Simulation summary

## Al5LaY4 [P4/mmm]
r²SCAN results
ε2^inter(3 eV): 15
ε2^inter(5 eV): 4.0

## Ba2BiIrN [P4/mmm]
r²SCAN+rVV10 results
ε2^inter(0.5 eV): 31
ε2^inter(0.75 eV): 17
ε2^inter(1 eV): 12
ε2^inter(1.25 eV): 9.3
ε2^inter(1.5 eV): 7.2
ε2^inter(2 eV): 4.8

## Ba2GeSe [Cmcm]
r²SCAN+rVV10 results
ε2^inter(0.5 eV): 8.2
ε2^inter(0.75 eV): 8.7
ε2^inter(1 eV): 3.7
ε2^inter(1.25 eV): 2.4
ε2^inter(1.5 eV): 2.5
ε2^inter(2 eV): 4.9

## GaMg2Pd [P21/m]
r²SCAN results
ε2^inter(0.5 eV): 86
ε2^inter(0.75 eV): 70
ε2^inter(1 eV): 50
ε2^inter(1.25 eV): 33
ε2^inter(1.5 eV): 23
ε2^inter(2 eV): 13

## Nb4C2BiAs [P-6m2]
r²SCAN results
ε2^inter(3 eV): 13
ε2^inter(5 eV): 12

## SnTaS4 [C2/m]
r²SCAN+rVV10 results
ε2^inter(3 eV): 6.5
ε2^inter(5 eV): 5.9

## Ag2Ca3Ge4 [C2/m]
r²SCAN results
ε2^inter(3 eV): 13
ε2^inter(5 eV): 6.2

## Hf3Pt2Al4 [C2/m]
r²SCAN results
ε2^inter(0.5 eV): 55
ε2^inter(0.75 eV): 45
ε2^inter(1 eV): 29
ε2^inter(1.25 eV): 26
ε2^inter(1.5 eV): 23
ε2^inter(2 eV): 19